Calculations on the interstitial-interstitial H–N complex in CuAl$_2$ (copper dialuminide) (space group I4/mcm, #140) (θ-phase supercell with 96 lattice sites) with RPBE on rescaled r2SCAN geometries (remark: not checked against measurements; only an order of magnitude, with no vibrational entropy) yield a log10 of the equilibrium pairing constant (the pairs' concentration over the product of the lone atoms', all per host atom, in dilute solution at 100 °C) of 1.8 and a log10 of the equilibrium pairing constant (the pairs' concentration over the product of the lone atoms', all per host atom, in dilute solution at 400 °C) of 1.5.